Computed values

With HSE, we obtain for BaCoTaO5 (space group C2/c) a calculated lowest direct bandgap of 2.81 eV and a calculated energy gap including spin-orbit interaction of 2.71 eV.
With r²SCAN+U, we obtain for MgV2O2F6 (space group P1) a calculated lowest direct bandgap of 1.51 eV.
With HSE, we obtain for lanthanum gold telluride (LaAuTe2) (space group No. 113) a calculated lowest direct bandgap of 1.00 eV, a calculated energy gap including spin-orbit interaction of 0.76 eV and a calculated SOC-corrected minimum direct gap of 0.76 eV.
Calculations on cesium vanadium tungsten oxide (Cs2VW3O12) (space group No. 166) with HSE yield a calculated lowest direct bandgap of 2.40 eV and a calculated energy gap including spin-orbit interaction of 2.18 eV.
Calculations on Ra2CdP3O11 (space group No. 44) with HSE yield a calculated lowest direct bandgap of 1.81 eV and a calculated energy gap including spin-orbit interaction of 1.78 eV.
Calculations on SnRbSeS2 (space group No. 2) with HSE yield a calculated lowest direct bandgap of 2.43 eV, a calculated energy gap including spin-orbit interaction of 2.06 eV and a calculated SOC-corrected minimum direct gap of 2.43 eV.
Calculations on Am2Sn2O7 (space group Fd-3m) with HSE yield a calculated lowest direct bandgap of 2.50 eV.
Calculations on C10H8Cl2Cu2N2 (space group No. 2) with r²SCAN+rVV10 yield a calculated lowest direct bandgap of 1.37 eV.
Calculations on KSb2Cl7 (space group No. 2) with HSE yield a calculated lowest direct bandgap of 4.35 eV, a calculated energy gap including spin-orbit interaction of 4.18 eV and a calculated SOC-corrected minimum direct gap of 4.27 eV.
With HSE, we obtain for HgCs2SeBr6 (space group No. 139) a calculated lowest direct bandgap of 1.94 eV, a calculated energy gap including spin-orbit interaction of 1.87 eV and a calculated SOC-corrected minimum direct gap of 1.95 eV.
With HSE, we obtain for cesium hafnium telluride (Cs2HfTe3) (space group No. 63) a calculated lowest direct bandgap of 1.59 eV, a calculated energy gap including spin-orbit interaction of 1.51 eV and a calculated SOC-corrected minimum direct gap of 1.51 eV.
Calculations on cesium zinc aluminum arsenide (CsZnAlAs2) (space group No. 67) with HSE yield a calculated lowest direct bandgap of 1.59 eV and a calculated energy gap including spin-orbit interaction of 1.48 eV.
With HSE, we obtain for DyGdSe2I2 (space group No. 25) (remark: 4f levels left out) a calculated lowest direct bandgap of 3.05 eV and a calculated energy gap including spin-orbit interaction of 2.72 eV.
Calculations on C6H16Cl4N2Pb (space group No. 14) with HSE yield a calculated lowest direct bandgap of 3.87 eV, a calculated energy gap including spin-orbit interaction of 3.07 eV and a calculated SOC-corrected minimum direct gap of 3.07 eV.
Calculations on sodium platinum selenide (NaPt2Se3) (space group No. 186) with HSE yield a calculated lowest direct bandgap of 1.70 eV, a calculated energy gap including spin-orbit interaction of 1.54 eV and a calculated SOC-corrected minimum direct gap of 1.57 eV.
With HSE, we obtain for LiIO2F2 (space group Cmcm) a calculated lowest direct bandgap of 5.97 eV, a calculated energy gap including spin-orbit interaction of 5.70 eV and a calculated SOC-corrected minimum direct gap of 5.89 eV.
Calculations on francium cadmium arsenide (Fr4CdAs2) (space group No. 166) with r²SCAN+rVV10 yield a calculated lowest direct bandgap of 0.77 eV, a calculated energy gap including spin-orbit interaction of 0.43 eV and a calculated SOC-corrected minimum direct gap of 0.67 eV.
Calculations on CdBa3Ge2O8 (space group No. 164) with r²SCAN yield a calculated lowest direct bandgap of 4.03 eV.
With HSE, we obtain for lanthanum zinc antimonide (LaZn3Sb3) (space group No. 194) a calculated lowest direct bandgap of 0.57 eV and a calculated energy gap including spin-orbit interaction of 0.00 eV.
Calculations on cinnabar-type mercury selenide with HSE yield a calculated lowest direct bandgap of 1.49 eV, a calculated energy gap including spin-orbit interaction of 1.40 eV and a calculated SOC-corrected minimum direct gap of 1.42 eV. Experimentally, HgSe (F-43m) has a band gap of 0.0 eV (zero-gap material).
With HSE, we obtain for calcium stannate (CaSnO3) (space group No. 15) a calculated lowest direct bandgap of 4.07 eV, a calculated energy gap including spin-orbit interaction of 4.00 eV and a calculated SOC-corrected minimum direct gap of 4.07 eV. When CaSnO3 (orthorhombic perovskite, Pnma) is measured, the band gap is 4.4 eV.
Calculations on Cs3LaBr6 (space group C2/c) with HSE yield a calculated lowest direct bandgap of 5.36 eV, a calculated energy gap including spin-orbit interaction of 5.30 eV and a calculated SOC-corrected minimum direct gap of 5.30 eV.
Calculations on lithium lead tin chloride (Li2PbSnCl6) (space group No. 146) with HSE yield a calculated lowest direct bandgap of 4.53 eV, a calculated energy gap including spin-orbit interaction of 3.85 eV and a calculated SOC-corrected minimum direct gap of 3.98 eV.
Calculations on KSn2Se4 (space group Cm) with HSE yield a calculated lowest direct bandgap of 2.26 eV, a calculated energy gap including spin-orbit interaction of 2.03 eV and a calculated SOC-corrected minimum direct gap of 2.22 eV.